Simulation summary

1. SrAl₂Si₂(202̄1) surface [P3̄m1]: r²SCAN surface energy γ 0.80 J m-2
2. Ni7Pt4 [P-1], (112) surface: r²SCAN surface energy γ 1.79 J m-2